Calculated properties

- amorphous InGaZnO4, Ga atom (bonded to 4 O at 1.82 to 1.86 Å), defect-free, quenched sample 4: r²SCAN with semicore states (remark: such values missed their lab check; a learned potential made the glass) C_Q(⁷¹Ga) -13.1 MHz
- a-GaZnO (Ga:Zn = 1:2), Ga atom (bonded to 5 O; 3.86 Å from the defect) at interstitial H (charge +1; as a hydroxyl; nearest metals Ga at 2.4 Å, Zn at 2.5 Å, Zn at 2.6 Å, Ga at 2.8 Å and Zn at 3.1 Å): HSE06 on r²SCAN geometries (remark: such values missed their lab check; a learned potential made the glass) C_Q(⁷¹Ga) -11.9 MHz
- amorphous Ga2O3, Ga atom (bonded to 4 O at 1.82 to 1.94 Å), defect-free, quenched sample 1: LAK on r²SCAN geometries (remark: such values missed their lab check; a learned potential made the glass) C_Q(⁷¹Ga) 16.3 MHz
- a-InGaZnO (In:Ga:Zn = 2:2:1), Ga atom (bonded to 4 O at 1.80 to 1.89 Å) (the lower in coupling of 2 such), non-defective cell, melt-quench realization 2: LAK on r²SCAN geometries (remark: such values missed their lab check; a learned potential made the glass) C_Q(⁷¹Ga) -24.7 MHz
- a-InGaZnO (In:Ga:Zn = 1:3:2), Ga atom (bonded to 5 O; 3.84 Å from the defect) at an O vacancy (charge 0; the missing O was bonded to 1 Ga and 3 Zn; nearest metals Zn at 1.4 Å, Ga at 1.6 Å, Zn at 2.0 Å, Zn at 2.0 Å and Ga at 3.1 Å): LAK on r²SCAN geometries (remark: such values missed their lab check; a learned potential made the glass) C_Q(⁷¹Ga) 20.4 MHz
- a-InGaO (In:Ga = 1:1), Ga atom (bonded to 4 O; 2.85 Å from the defect) at interstitial H (charge +1; as a hydroxyl; nearest metals Ga at 2.3 Å, Ga at 2.3 Å, Ga at 2.5 Å, Ga at 2.9 Å and In at 3.2 Å): HSE06 on r²SCAN geometries (remark: such values missed their lab check; a learned potential made the glass) C_Q(⁷¹Ga) -16.2 MHz